## Be$_6$Sc$_5$Si$_6$ (space group P-31m)
DFT-PBE results
average volume per atom: 15.0 A^3/atom